Calculated properties

Cs3GeTe3 in C2/c by r²SCAN with spin–orbit coupling → valence-band spin splitting 0.00 meV, VB spin-splitting coefficient α 0.00 eV Å, spin splitting Δ_CB 0.00 meV, conduction-band spin-splitting constant α 0.00 eV Å